surface dissociation step TiNBr₃* + * → TiNBr₂* + Br* on N/Ti-terminated TiN(100) by harmonic transition-state theory on RPBE//rev-vdW-DF2 => log10(k_f/s⁻¹) at 200 °C 8.2, log10(k_f/s⁻¹) at 300 °C 9.0, log10(k_f/s⁻¹) at 400 °C 9.5, log10 of the reverse rate constant in s⁻¹ at 300 °C, per site at unit coverages 7.6
CCCC* decomposition to 2 C2* over Si-terminated IrSi(011) in the b < a < c axis convention by harmonic transition-state theory on rev-vdW-DF2 (remark: this method missed its lab check on barriers) => log10(k_f/s⁻¹) at 200 °C -3.2, log10(k_f/s⁻¹) at 300 °C -0.5, log10(k_f/s⁻¹) at 400 °C 1.4, log10 of the reverse rate constant in s⁻¹ at 300 °C, per site at unit coverages 3.7
CH₃NC(CH₃)N* dissociation into CH₃CNCH₃* + N* on ScSi(010) (Sc/Si termination, c < a < b setting) by harmonic transition-state theory on optB88-vdW//rev-vdW-DF2 (remark: the same calculation in rev-vdW-DF2 missed its lab check on barriers; the program warned about an electronic state) => log10(k_f/s⁻¹) at 200 °C 1.5, log10(k_f/s⁻¹) at 300 °C 3.3, log10(k_f/s⁻¹) at 400 °C 4.6, log10 of the reverse rate constant in s⁻¹ at 300 °C, per site at unit coverages 8.1
step HF* + O* → OH* + F* on the (211) facet of Rh by harmonic transition-state theory on rev-vdW-DF2 (remark: this method missed its lab check on barriers; a lower minimum lies just before the saddle) => log10(k_f/s⁻¹) at 200 °C, per site at unit coverages 12.4, log10(k_f/s⁻¹) at 300 °C, per site at unit coverages 12.2, log10(k_f/s⁻¹) at 400 °C, per site at unit coverages 12.0
the reaction Ru(OH)* + H* → Ru* + H2O* on Ru/Si-terminated CsCl-type RuSi(110) by harmonic transition-state theory on RPBE//rev-vdW-DF2 (remark: the saddle is only one stage's, and another may be higher; DFT didn't follow the whole path) => log10(k_f/s⁻¹) at 200 °C, per site at unit coverages 1.0, log10(k_f/s⁻¹) at 300 °C, per site at unit coverages 2.9, log10(k_f/s⁻¹) at 400 °C, per site at unit coverages 4.3, log10 of the reverse rate constant in s⁻¹ at 300 °C, per site at unit coverages 8.1
surface reaction Mo(NH₂)(CO)₂(ads) → Mo(NH)(CO)₂(ads) + H(ads) on the Mo/N-terminated (001) plane of β-Mo₂N by harmonic transition-state theory on rev-vdW-DF2 (remark: this method missed its lab check on barriers; the surface itself rearranges) => log10(k_f/s⁻¹) at 200 °C -5.6, log10(k_f/s⁻¹) at 300 °C -2.4, log10(k_f/s⁻¹) at 400 °C -0.1
the reaction Ir(acac)(CO)2* → Ir(CO)2* + acac* on Ir(211), acac: acetylacetonate by harmonic transition-state theory on rev-vdW-DF2 (remark: this method missed its lab check on barriers; the barrier may be too low, as DFT didn't follow the whole path) => log10(k_f/s⁻¹) at 200 °C 12.4, log10(k_f/s⁻¹) at 300 °C 12.5, log10(k_f/s⁻¹) at 400 °C 12.5, log10 of the reverse rate constant in s⁻¹ at 300 °C, per site at unit coverages 6.4, log10 of the probability of reaction per surface impingement from the gas at 300 °C 0.0
the reaction Ni(PF3)3* → Ni(PF3)2* + PF3* on Ni/Si-terminated NiSi(111) by harmonic transition-state theory on RPBE//rev-vdW-DF2 (remark: an earlier saddle may be higher) => log10(k_f/s⁻¹) at 200 °C 4.5, log10(k_f/s⁻¹) at 300 °C 5.8, log10(k_f/s⁻¹) at 400 °C 6.7, log10 of the reverse rate constant in s⁻¹ at 300 °C, per site at unit coverages 2.3
BHF₂(ads) → BHF(ads) + F(ads) on the Mo(111) surface by harmonic transition-state theory on RPBE//rev-vdW-DF2 => log10(k_f/s⁻¹) at 200 °C 8.9, log10(k_f/s⁻¹) at 300 °C 9.6, log10(k_f/s⁻¹) at 400 °C 10.1, log10 of the reverse rate constant in s⁻¹ at 300 °C, per site at unit coverages 5.1, log10 of the probability of reaction per surface impingement from the gas at 300 °C -2.0
(CH₃)₃CN(ads) → CH₃C(CH₂)(CH₃)N(ads) + H(ads) on Si-terminated tetragonal WSi₂(112) by harmonic transition-state theory on rev-vdW-DF2 (remark: this method missed its lab check on barriers) => log10(k_f/s⁻¹) at 200 °C -3.1, log10(k_f/s⁻¹) at 300 °C -0.3, log10(k_f/s⁻¹) at 400 °C 1.8, log10 of the reverse rate constant in s⁻¹ at 300 °C, per site at unit coverages -5.1
the reaction CH3C(CH)OH* → CH3C(C)OH* + H* on Cu(111) by harmonic transition-state theory on optB88-vdW//rev-vdW-DF2 (remark: the same calculation in rev-vdW-DF2 missed its lab check on barriers) => log10(k_f/s⁻¹) at 200 °C 3.7, log10(k_f/s⁻¹) at 300 °C 5.3, log10(k_f/s⁻¹) at 400 °C 6.5, log10 of the reverse rate constant in s⁻¹ at 300 °C, per site at unit coverages 7.3
Al–CH₃ bond cleavage in adsorbed Al(CH₃) to give adsorbed fragments on Ru(101̄1) by harmonic transition-state theory on r²SCAN+rVV10//rev-vdW-DF2 (remark: the same calculation in rev-vdW-DF2 missed its lab check on barriers) => log10(k_f/s⁻¹) at 200 °C 5.3, log10(k_f/s⁻¹) at 300 °C 6.4, log10(k_f/s⁻¹) at 400 °C 7.1, log10 of the reverse rate constant in s⁻¹ at 300 °C, per site at unit coverages 5.0
C₂H₅* → CH₃* + CH₂* on Al-terminated θ-CuAl₂(001) by harmonic transition-state theory on r²SCAN+rVV10//rev-vdW-DF2 (remark: the same calculation in rev-vdW-DF2 missed its lab check on barriers) => log10(k_f/s⁻¹) at 200 °C -3.5, log10(k_f/s⁻¹) at 300 °C -0.6, log10(k_f/s⁻¹) at 400 °C 1.4, log10 of the reverse rate constant in s⁻¹ at 300 °C, per site at unit coverages -7.0
SiH₂N(CH₃)₂ dissociation into N(CH₃)₂ and SiH₂ on the Si-terminated (011) surface of PtSi (lattice axes b < a < c) by harmonic transition-state theory on r²SCAN+rVV10//rev-vdW-DF2 (remark: the same calculation in rev-vdW-DF2 missed its lab check on barriers) => log10(k_f/s⁻¹) at 200 °C 7.1, log10(k_f/s⁻¹) at 300 °C 8.2, log10(k_f/s⁻¹) at 400 °C 9.0, log10 of the reverse rate constant in s⁻¹ at 300 °C, per site at unit coverages 6.8
the reaction RhF* + H* → Rh* + HF* on Si-terminated MnP-type RhSi(011) (axes b < a < c) by harmonic transition-state theory on RPBE//rev-vdW-DF2 (remark: a bond is so stretched that an adsorbate may be little more than its pieces; the saddle is only one stage's, and another may be higher; the barrier may be far too high, as the path may not begin at the reactant's lowest pose; the path may not begin at the reactant's pose; DFT didn't follow the whole path) => log10(k_f/s⁻¹) at 200 °C, per site at unit coverages -0.4, log10(k_f/s⁻¹) at 300 °C, per site at unit coverages 1.9, log10(k_f/s⁻¹) at 400 °C, per site at unit coverages 3.6
splitting of CH₂CH* into CH₂* + CH* on the mixed cobalt/silicon-terminated CoSi(100) surface by harmonic transition-state theory on r²SCAN+rVV10//rev-vdW-DF2 (remark: the same calculation in rev-vdW-DF2 missed its lab check on barriers; the slab's lower magnetic state isn't used) => log10(k_f/s⁻¹) at 200 °C -3.7, log10(k_f/s⁻¹) at 300 °C -0.8, log10(k_f/s⁻¹) at 400 °C 1.3, log10 of the reverse rate constant in s⁻¹ at 300 °C, per site at unit coverages 3.8
SiClN(CH₃)₂* → N(CH₃)₂* + SiCl* on the Si-terminated (101̄1) surface of hexagonal MoSi₂ by harmonic transition-state theory on r²SCAN+rVV10//rev-vdW-DF2 (remark: the same calculation in rev-vdW-DF2 missed its lab check on barriers; the surface itself rearranges) => log10(k_f/s⁻¹) at 200 °C 8.4, log10(k_f/s⁻¹) at 300 °C 9.3, log10(k_f/s⁻¹) at 400 °C 9.9, log10 of the reverse rate constant in s⁻¹ at 300 °C, per site at unit coverages 7.7
reaction Al(CH3CH(CH2)CH3)2(N(CH3)2)* → Al(CH3CH(CH2)CH3)2* + N(CH3)2* on Al-terminated Al3Ti(110) by harmonic transition-state theory on optB88-vdW//rev-vdW-DF2 (remark: the same calculation in rev-vdW-DF2 missed its lab check on barriers) => log10(k_f/s⁻¹) at 200 °C 4.7, log10(k_f/s⁻¹) at 300 °C 6.2, log10(k_f/s⁻¹) at 400 °C 7.3, log10 of the reverse rate constant in s⁻¹ at 300 °C, per site at unit coverages 5.4, log10 of the probability of reaction per surface impingement from the gas at 300 °C 0.0
H₂* + Cl* → HCl* + H* on Al₃Sc (111), mixed Al–Sc terminated surface by harmonic transition-state theory on optB88-vdW//rev-vdW-DF2 (remark: the same calculation in rev-vdW-DF2 missed its lab check on barriers) => log10(k_f/s⁻¹) at 200 °C, per site at unit coverages -1.5, log10(k_f/s⁻¹) at 300 °C, per site at unit coverages 0.9, log10(k_f/s⁻¹) at 400 °C, per site at unit coverages 2.5, log10 of the reverse rate constant in s⁻¹ at 300 °C, per site at unit coverages 11.0
splitting of CH₃C(CH)CH* into CH₃CCH* + CH* on the mixed aluminum/nickel-terminated NiAl(110) surface by harmonic transition-state theory on optB88-vdW//rev-vdW-DF2 (remark: the same calculation in rev-vdW-DF2 missed its lab check on barriers) => log10(k_f/s⁻¹) at 200 °C 1.7, log10(k_f/s⁻¹) at 300 °C 3.6, log10(k_f/s⁻¹) at 400 °C 5.0, log10 of the reverse rate constant in s⁻¹ at 300 °C, per site at unit coverages 4.2
reaction Si2H6* → 2 SiH3* on Si/Ti-terminated C54-TiSi2(131) (axes a < b < c) by harmonic transition-state theory on optB88-vdW//rev-vdW-DF2 (remark: the same calculation in rev-vdW-DF2 missed its lab check on barriers) => log10(k_f/s⁻¹) at 200 °C 4.8, log10(k_f/s⁻¹) at 300 °C 6.1, log10(k_f/s⁻¹) at 400 °C 7.1, log10 of the reverse rate constant in s⁻¹ at 300 °C, per site at unit coverages -2.9, log10 of the probability of reaction per surface impingement from the gas at 300 °C 0.0
the reaction CH3N(CH2)CH3* → CH3N(CH2)CH2* + H* on Al/Rh-terminated RhAl(110) by harmonic transition-state theory on r²SCAN+rVV10//rev-vdW-DF2 (remark: the same calculation in rev-vdW-DF2 missed its lab check on barriers) => log10(k_f/s⁻¹) at 200 °C 6.5, log10(k_f/s⁻¹) at 300 °C 7.6, log10(k_f/s⁻¹) at 400 °C 8.4, log10 of the reverse rate constant in s⁻¹ at 300 °C, per site at unit coverages 5.9
splitting of CH₂NH* into CH₂* + NH* on the mixed aluminum/cobalt-terminated CoAl(110) surface by harmonic transition-state theory on optB88-vdW//rev-vdW-DF2 (remark: the same calculation in rev-vdW-DF2 missed its lab check on barriers) => log10(k_f/s⁻¹) at 200 °C 2.7, log10(k_f/s⁻¹) at 300 °C 4.6, log10(k_f/s⁻¹) at 400 °C 5.9, log10 of the reverse rate constant in s⁻¹ at 300 °C, per site at unit coverages 1.8, log10 of the probability of reaction per surface impingement from the gas at 300 °C 0.0
Al(N(CH₃)₂)3Cl* → Al(N(CH₃)₂)3* + Cl* on the Al-terminated γ-TiAl(110) surface by harmonic transition-state theory on rev-vdW-DF2 (remark: this method missed its lab check on barriers) => log10(k_f/s⁻¹) at 200 °C 4.0, log10(k_f/s⁻¹) at 300 °C 5.7, log10(k_f/s⁻¹) at 400 °C 6.9, log10 of the reverse rate constant in s⁻¹ at 300 °C, per site at unit coverages 5.0
reaction Ru(cyclo[CCHCHCHCHCH])(chd)* → Ru(chd)* + cyclo[CCHCHCHCHCH]* on Al-terminated RuAl(100), chd: 1,3-cyclohexadiene by harmonic transition-state theory on optB88-vdW//rev-vdW-DF2 (remark: the same calculation in rev-vdW-DF2 missed its lab check on barriers; the saddle has no imaginary mode on a rigid slab) => log10(k_f/s⁻¹) at 200 °C 4.1, log10(k_f/s⁻¹) at 300 °C 5.6, log10(k_f/s⁻¹) at 400 °C 6.7, log10 of the reverse rate constant in s⁻¹ at 300 °C, per site at unit coverages 6.0